First-principles data

At the r²SCAN level, interstitial Ar in hexagonal La2O3 (remark: the guest may have taken a host atom's site) shows a distance from the Ar atom to its nearest neighbour, O (charge +2) of 2.55 Å.
According to HSE, interstitial Ar in wurtzite ZnO (P63mc, No. 186) has a distance from the Ar atom to its nearest neighbour, O (charge +1) of 2.18 Å and a distance from the Ar atom to its nearest neighbour, Zn (charge 0) of 2.23 Å.